{"formula": "rock-salt MgO", "case": "Mn_Mg defect, charge +2, spin 3/2, about Oh symmetry, nucleus: O with 6 Mg at 2.09 to 2.12 Å, 3.62 Å from the atom with the most spin, mean of 8 alike", "xc": "HSE06", "smallest-magnitude principal value of the ¹⁷O hyperfine tensor [MHz]": -0.07, "¹⁷O principal hyperfine coupling constant (middle by magnitude) [MHz]": -0.07, "oxygen-17 hyperfine interaction tensor eigenvalue farthest from zero [MHz]": -0.81, "core-polarisation term of the isotropic ¹⁷O HFCC [MHz]": 0.05}
{"formula": "interstitial O atom in the vicinity of the a-HfO2/a-SiO2 interface", "case": "3.4 Å inside a-HfO2 from interface 2, coordinated by 2 O (q = +2) or 4 Hf (q = -2), E_F = E_V of a-HfO2, O2 molecule reference", "xc": "HSE06", "remark": "one site in one model; its depth differs with its charge; not checked against measurements", "formation energy, charge state +1 [eV]": 0.81}
{"formula": "hexagonal La2O3", "case": "(Hf_La + Y_La) complex, charge 0, spin 1/2, about C1 symmetry, nucleus: La with 7 O at 2.34 to 2.75 Å, 3.85 Å from the atom with the most spin", "xc": "HSE06", "remark": "the isotropic part lacks core polarization", "isotropic HFCC for lanthanum-139 [MHz]": 20.7, "¹³⁹La dipolar hyperfine term A_dip (A∥ = A_iso + 2A_dip) [MHz]": -0.42}
{"formula": "rutile (TiO2)", "case": "Os_Ti defect, N↑ − N↓ equivalent to 3 μB at q = +1 and 2 μB at q = 0", "xc": "r2SCAN", "remark": "depends on the cell's size; the host also self-traps holes; such energies were too low in their lab check", "vertical emission energy for radiative hole capture at charge state 0 [eV]": 0.86}